First-principles data

LDA run on Ti2NO (R-3m, #166), (11-20) face, 9.0 Å film finished: near-Fermi-level density of states (DOS, window half-width ≈ 0.2 eV) = 0.702 states/eV per atom
PBE run on rutile-type PdF2 (P42/mnm, #136) finished: near-Fermi-level density of states (DOS, window half-width ≈ 0.2 eV) = 0.812 states/eV per atom
PBEsol run on NiFe, (110) film, about 10 Å thick, with Al for the outermost Fe finished: near-Fermi-level density of states (DOS, window half-width ≈ 0.2 eV) = 0.694 states/eV per atom, max. atomic spin moment ms = 2.487 μB
PBE run on CdPtHf4 (C2/m, #12) finished: near-Fermi-level density of states (DOS, window half-width ≈ 0.2 eV) = 0.606 states/eV per atom
optB86b-vdW run on B2CTe (R3m, #160), ultrathin sheet, 3 layers finished: near-Fermi-level density of states (DOS, window half-width ≈ 0.2 eV) = 0.240 states/eV per atom
PBEsol run on Sn4Pb (I-4m2, #119), (100) face, 4.7 Å film (remark: doubtful) finished: near-Fermi-level density of states (DOS, window half-width ≈ 0.2 eV) = 0.451 states/eV per atom
LDA run on L12 AuCu3 (Pm-3m), (111) surface, 8.6 Å film finished: near-Fermi-level density of states (DOS, window half-width ≈ 0.2 eV) = 0.256 states/eV per atom
PBEsol run on B19 WIr (Pmma), (100) surface, 11.1 Å film finished: near-Fermi-level density of states (DOS, window half-width ≈ 0.2 eV) = 0.730 states/eV per atom
PBEsol run on AlAg (R-3m, #166), (11-20) face, 5.8 Å film finished: near-Fermi-level density of states (DOS, window half-width ≈ 0.2 eV) = 0.318 states/eV per atom
r2SCAN run on Ru4Co3 (R-3m), (11-20) surface, 6.5 Å film finished: near-Fermi-level density of states (DOS, window half-width ≈ 0.2 eV) = 1.190 states/eV per atom, degree of spin polarisation around EF = -15.12 %, max. atomic spin moment ms = 1.959 μB
PBEsol run on tetragonal Fe2B (I4/mcm, #140), (101) face, 6.4 Å film finished: near-Fermi-level density of states (DOS, window half-width ≈ 0.2 eV) = 0.830 states/eV per atom, degree of spin polarisation around EF = -34.36 %, max. atomic spin moment ms = 2.464 μB
WC run on L12 PtFe3 (Pm-3m, #221), (111) face, 8.5 Å film finished: near-Fermi-level density of states (DOS, window half-width ≈ 0.2 eV) = 1.287 states/eV per atom, degree of spin polarisation around EF = -53.40 %, max. atomic spin moment ms = 2.730 μB
PBE run on YLa (P63/mmc, #194), (10-10) face, 6.4 Å film finished: near-Fermi-level density of states (DOS, window half-width ≈ 0.2 eV) = 1.714 states/eV per atom
PBEsol run on Ni2SbAs (P-6m2, #187), (11-20) face, 9.4 Å film finished: near-Fermi-level density of states (DOS, window half-width ≈ 0.2 eV) = 0.621 states/eV per atom
PBE run on L12 PdNi3 (Pm-3m), (111) surface, 8.4 Å film finished: near-Fermi-level density of states (DOS, window half-width ≈ 0.2 eV) = 1.812 states/eV per atom, degree of spin polarisation around EF = -81.85 %, max. atomic spin moment ms = 0.729 μB
r2SCAN run on LaCu2Si2 (I4/mmm), (100) surface, 4.2 Å film finished: near-Fermi-level density of states (DOS, window half-width ≈ 0.2 eV) = 0.382 states/eV per atom
LDA run on hcp In (P63/mmc, #194), (0001) face, 15.8 Å film finished: near-Fermi-level density of states (DOS, window half-width ≈ 0.2 eV) = 0.480 states/eV per atom
RPBE run on Au, (111) film, about 7 Å thick finished: near-Fermi-level density of states (DOS, window half-width ≈ 0.2 eV) = 0.327 states/eV per atom
PBEsol run on Cd, (111)-cut slab, about 13 Å thick, with Sn for the outermost Cd (remark: doubtful) finished: near-Fermi-level density of states (DOS, window half-width ≈ 0.2 eV) = 0.442 states/eV per atom
PBE run on CdMn3Te4 (P-3m1), (10-10) surface, 7.3 Å film (remark: not the ground state) finished: near-Fermi-level density of states (DOS, window half-width ≈ 0.2 eV) = 0.588 states/eV per atom, degree of spin polarisation around EF = 25.37 %, max. atomic spin moment ms = 3.946 μB
PBEsol run on Heusler Co2MnGa (Fm-3m), (110) surface, 4.0 Å film finished: near-Fermi-level density of states (DOS, window half-width ≈ 0.2 eV) = 1.237 states/eV per atom, degree of spin polarisation around EF = -25.76 %, max. atomic spin moment ms = 3.153 μB
PBEsol run on GaNi2Sb (Pmn21, #31) finished: near-Fermi-level density of states (DOS, window half-width ≈ 0.2 eV) = 0.318 states/eV per atom
PW91 run on hcp Al (P63/mmc), (10-10) surface, 14.8 Å film (remark: doubtful) finished: near-Fermi-level density of states (DOS, window half-width ≈ 0.2 eV) = 0.456 states/eV per atom
PBE run on NbHfS4 (P2/m, #10) finished: near-Fermi-level density of states (DOS, window half-width ≈ 0.2 eV) = 0.378 states/eV per atom